DFT results

Calculations on B12O15N2 (space group #155) with r2SCAN, at 300 K with vibrations yield an equilibrium volume at room temperature (r2SCAN + phonons) of 13.52 Å³ per atom.

With r2SCAN, at 300 K with vibrations, we obtain for phosphorus oxynitride (PON) (space group #88) an equilibrium volume at room temperature (r2SCAN + phonons) of 16.41 Å³ per atom.